First-principles data

| Formula | Symmetry | Case | Method | Remark | Result | experiment |
|---|---|---|---|---|---|---|
| TiPdSi₂ | #11 | +1.6% biaxial strain in (100), no Poisson relaxation | PBE | - | mean distance to the nearest neighbour 2.456 Å; shortest distance from Ti to its first shell of neighbours 2.594 Å; longest distance from Ti to its first shell of neighbours 2.796 Å | - |
| rock-salt indium(III) nitride | #225 | rock-salt (B1) input geometry | PBE | - | density 8.198 g/cm³; mean distance to the nearest neighbour 2.354 Å; lattice constant a 4.708 Å; shortest distance from In to another atom 2.354 Å | InN (P63mc): density = 6.81 g/cm³ (298 K) |
| ordered Hf₀.₂₅Ti₀.₇₅N | #65 | [100]–[010] shear strain: +2.25% | SCAN | - | density of states within about 0.2 eV of the Fermi level 0.403 states/eV per atom | - |
| TiSiO₄ (titanium orthosilicate) | #216 | - | PBE0 | - | computed band gap 6.43 eV | - |
| CdZn5S6 | Cm | - | PBE | - | shortest distance from S to its first shell of neighbours 2.331 Å; longest distance from S to its first shell of neighbours 2.540 Å | - |
| CaZnC2O6 | R-3 | - | GW (G₀W₀@PBEsol) | - | computed smallest direct gap 7.856 eV | - |
| PdPt2NiSi4 | Pm | +1.5% shear strain between [001] and [100] | PET-OMAD-S (machine-learned potential) | - | energy relative to the unstrained cell 1.026 meV/atom; shear stress 1.535 GPa | - |
| Hf₂IrAgSn₂ | #160 | - | PET-OMat-S+D3(BJ) (machine-learned potential) | - | volume 21.4 Å³/atom | - |
| Li3Cd | Fm-3m | - | PBEsol | without LO-TO splitting | highest zone-center phonon 354 cm-1 | - |
| NiZnSn2 | P-3m1 | at 5 GPa | LDA | - | density of states within about 0.2 eV of the Fermi level 0.346 states/eV per atom; mean Fermi velocity 9.534 10⁵ m/s | - |
| ScAuAl | F-43m | - | PBEsol | - | density of states within about 0.2 eV of the Fermi level 1.282 states/eV per atom; mean Fermi velocity 2.219 10⁵ m/s | - |
| ordered In₀.₂₅Ga₀.₂₅Al₀.₅Sb | #25 | - | LDA | - | formation energy -0.16 eV/atom | - |
| Sr₂SnRuO₆ | #87 | - | r²SCAN | - | largest spin moment on one atom 1.500 μB | - |
| ZrPtSe₄ | #164 | [11-20] axis strained uniaxially by -2% | PBE+D3(BJ) | - | volume 22.0 Å³/atom | - |
| ordered HfSn₀.₅Ge₀.₅O₄ | #71 | under 10 GPa | r²SCAN | without LO-TO splitting | highest zone-center phonon 854 cm-1 | - |
| hexagonal perovskite cesium magnesium trichloride | - | uniaxial strain ∥ [0001]: +1.5%, transverse dimensions constant | PBE | - | mean distance to the nearest neighbour 2.767 Å; shortest distance from Cl to its first shell of neighbours 2.527 Å; longest distance from Cl to its first shell of neighbours 2.527 Å | - |
| InBN₂ | #115 | - | PBE | - | lattice constant a 2.946 Å; lattice constant c 4.696 Å; density 6.260 g/cm³; mean distance to the nearest neighbour 1.792 Å; shortest distance from B to its first shell of neighbours 1.679 Å; longest distance from B to its first shell of neighbours 1.679 Å | - |
| ScAlO₃ (scandium orthoaluminate) | #155 | - | r²SCAN | - | computed smallest direct gap 5.173 eV | - |
| ZrPtS2Se2 | - | sheet, -0.75% biaxial strain in its plane | LDA | doubtful | electron affinity 5.11 eV | - |
| YLuTa2O8 | P2 | +1% biaxial strain in the (001) plane | PBEsol | - | computed smallest direct gap 4.365 eV | - |
| MoCr₆Co | #187 | same cell size and shape as MoRe₆Co | vdW-DF-cx | doubtful | density of states within about 0.2 eV of the Fermi level 1.893 states/eV per atom | - |
| NbSi₅C₆ | #156 | - | PBEsol | - | density 3.865 g/cm³; mean distance to the nearest neighbour 1.907 Å; lattice constant a 3.112 Å; lattice constant c 15.65 Å; mean distance from the Nb site to its 4 nearest neighbours 2.064 Å | - |
| Ga₃P₂N | #9 | - | PBEsol | - | shortest distance from N to its first shell of neighbours 1.977 Å; longest distance from N to its first shell of neighbours 2.032 Å | - |
| α-caesium lead iodide | - | under 1 GPa | B3LYP | - | computed band gap 2.20 eV | - |
| LiCo₂Sn | #225 | - | PBEsol | without LO-TO splitting | highest zone-center phonon 438 cm-1 | - |
| RuVCN | #156 | - | PBE | doubtful: it includes the strain energy of another functional's geometry | formation energy -0.33 eV/atom | - |
| RuCoNiSi₆ | #156 | uniaxial strain ∥ [0001]: -2.25%, transverse dimensions constant | PBE | - | mean distance to the nearest neighbour 2.315 Å; shortest distance from Ru to its first shell of neighbours 2.385 Å; longest distance from Ru to its first shell of neighbours 2.482 Å | - |
| SnSi4Ge5 | I-4 | - | PBEsol | - | formation energy 0.03 eV/atom | - |
| 8H-zinc(II) sulfide | - | under 8 GPa | PBEsol | - | computed smallest direct gap 2.480 eV | ZnS (8H, P63mc) at ambient pressure: band gap = 3.83 eV |
| In₆AlP₄As₃ | #160 | [0001] axis strained uniaxially by +1% | GFN1-xTB (tight binding) | - | volume 26.3 Å³/atom | - |
| AlSi2TaO8 | I-4m2 | - | LDA | - | electron effective mass 1.17 m_e | - |
| Hf3Nb2CN4 | R-3m | - | PET-OMAD-S (machine-learned potential) | - | elastic constant C44 186.9 GPa; Poisson's ratio (Hill average) 0.256; longitudinal speed of sound in a polycrystal 6.271 km/s; transverse speed of sound in a polycrystal 3.591 km/s; elastic Debye temperature 531.1 K | - |